## Cr3Fe3GeAs2 (space group P-62m), (10-10) surface, 15.3 Å film
r²SCAN results
remark: doubtful
work function: 4.17 eV

## ScMoB₂(0 1 0) surface (space group Amm2, orthorhombic), 4.9 Å slab
HSE06 results
work function: 3.55 eV

## Ru₄PdSi₅(1 1 0) surface (space group P4/mmm, tetragonal), 8.3 Å slab
HISS results
work function: 5.07 eV

## Al2AsSb (space group R-3m), (010) surface, 9.5 Å film
optB88-vdW results
work function: 4.51 eV